Calculated properties

| Formula | Case | Functional | Remark | Permanent energy change of the relaxed substrate and any sputtered or scattered species at rest, referenced to the unbombarded substrate and free projectile [eV] |
|---|---|---|---|---|
| dimerized Si(100) (2×1) with a single Cl chemisorbed on every dimer atom | one impact of a neutral 50 eV Ar atom, incident at 55° from the normal, on a line that passes 0.91 Å from Cl 1.9 Å above the top and 1.65 Å from Si 1.2 Å below the top, slab at 0 K | RPBE on r2SCAN geometries | not checked against measurements; a longer run might end differently; one trajectory, not a mean | 3.88 |